Calculated properties

α-cristobalite SiO₂(101) surface with 4.9 single silanol groups/nm², reaction O-AlBr2* + H2O → O-AlBr(OH)* + HBr (co-reactant's ligand exchange; following O-H* + AlBr3 → O-AlBr2* + HBr; the grafted Al is bonded to one O and one OH of the surface), simulation cell of area 1.63 nm² by rev-vdW-DF2//r2SCAN+rVV10 (remark: r2SCAN+rVV10 missed its lab check on barriers; a higher saddle may lie on the way; a lower path may exist; the products lie above the transition state; the saddle covers only part of the step) => intrinsic activation energy (adsorbed state to transition state) 1.13 eV, transition-state energy relative to the separated reactants 0.14 eV, overall barrier height including desorption, max(E_j − E_i) over all states i and later states j 1.55 eV